We ran MACE-MPA-0 (machine-learned potential) on Fe2IrRh6 (space group C2/m) (remark: without LO-TO splitting) and found that its highest-frequency Γ mode without LO–TO splitting is 216 cm-1.
We ran PET-OMAD-S (machine-learned potential) on Ca2Ag3In2 (space group C2/m) (remark: without LO-TO splitting) and found that its highest-frequency Γ mode without LO–TO splitting is 180 cm-1.
We ran DFT (PBEsol) on MgNi$_{4}$As$_{2}$ (space group #136) (remark: without LO-TO splitting) and found that its highest-frequency Γ mode without LO–TO splitting is 306 cm-1.
We ran PET-MAD-S 1.6 (machine-learned potential) on MgTiZn$_{2}$ (space group #225) (remark: without LO-TO splitting) and found that its highest-frequency Γ mode without LO–TO splitting is 272 cm-1.
When Zn2SnAs3 (space group Cc) is calculated with PET-MAD-S 1.6 (machine-learned potential) (remark: without LO-TO splitting), the highest-frequency Γ mode without LO–TO splitting is 231 cm-1.
When SrRhZn (space group #129) is calculated with PET-OMAD-S (machine-learned potential) (remark: without LO-TO splitting), the highest-frequency Γ mode without LO–TO splitting is 226 cm-1.
When IrCoGe$_{4}$ (space group #123) is calculated with DFT (PBEsol) (remark: without LO-TO splitting), the highest-frequency Γ mode without LO–TO splitting is 233 cm-1.
When Ba2Au6Ge3 (space group P-62m) is calculated with DFT (PBEsol) (remark: without LO-TO splitting), the highest-frequency Γ mode without LO–TO splitting is 194 cm-1.
We ran DFT (PBEsol) on Y$_{3}$CBi (space group #194) (remark: without LO-TO splitting) and found that its highest-frequency Γ mode without LO–TO splitting is 622 cm-1.
We ran DFT (PBEsol) on Mg$_{3}$Y$_{3}$CuGe$_{2}$ (space group #189) (remark: without LO-TO splitting) and found that its highest-frequency Γ mode without LO–TO splitting is 298 cm-1.
When V2Ni3 (space group Cmcm) is calculated with MACE-MPA-0 (machine-learned potential) (remark: without LO-TO splitting), the highest-frequency Γ mode without LO–TO splitting is 220 cm-1.
When ordered Zr$_{0.5}$Ti$_{1.5}$CS (space group #156) is calculated with DFT (PBEsol) (remark: without LO-TO splitting), the highest-frequency Γ mode without LO–TO splitting is 617 cm-1.
We ran MACE-MPA-0 (machine-learned potential) on YScAg$_{4}$ (space group #65) (remark: without LO-TO splitting) and found that its highest-frequency Γ mode without LO–TO splitting is 187 cm-1.
When MgAuSb (space group F-43m) is calculated with DFT (PBEsol) (remark: without LO-TO splitting), the highest-frequency Γ mode without LO–TO splitting is 197 cm-1.
We ran PET-OMat-S (machine-learned potential) on ZnSnBi2 (space group I-42d) (remark: without LO-TO splitting) and found that its highest-frequency Γ mode without LO–TO splitting is 160 cm-1.
When HgZn$_{2}$S$_{2}$Se (space group #156) is calculated with PET-MAD-S 1.6+D3(BJ) (machine-learned potential) (remark: without LO-TO splitting), the highest-frequency Γ mode without LO–TO splitting is 326 cm-1.
We ran MACE-MPA-0 (machine-learned potential) on Rh$_{3}$Ni$_{2}$CuAl$_{6}$ (space group #12) (remark: without LO-TO splitting) and found that its highest-frequency Γ mode without LO–TO splitting is 338 cm-1.
We ran r2SCAN meta-GGA on Ti$_{4}$NiGe$_{3}$ (space group #140) (remark: doubtful; without LO-TO splitting) and found that its highest-frequency Γ mode without LO–TO splitting is 333 cm-1.
We ran Stillinger-Weber (force field) on ordered Cd$_{0.8}$Hg$_{0.2}$Se$_{0.2}$Te$_{0.8}$ (space group #8) (remark: without LO-TO splitting) and found that its highest-frequency Γ mode without LO–TO splitting is 234 cm-1.
We ran DFT (PBEsol) on YScCu (space group #129) (remark: without LO-TO splitting) and found that its highest-frequency Γ mode without LO–TO splitting is 257 cm-1.
We ran PET-MAD-S 1.6 (machine-learned potential) on PdAgZn$_{2}$ (space group #123) (remark: without LO-TO splitting) and found that its highest-frequency Γ mode without LO–TO splitting is 185 cm-1.
We ran PET-MAD-S 1.6 (machine-learned potential) on CuGaGe (space group #216) (remark: without LO-TO splitting) and found that its highest-frequency Γ mode without LO–TO splitting is 188 cm-1.
We ran PET-MAD-S 1.6 (machine-learned potential) on CsAlTe$_{2}$ (space group #15) (remark: without LO-TO splitting) and found that its highest-frequency Γ mode without LO–TO splitting is 363 cm-1.
We ran DFT (PBEsol) on HfTi$_{5}$In$_{6}$ (space group #71) (remark: without LO-TO splitting) and found that its highest-frequency Γ mode without LO–TO splitting is 251 cm-1.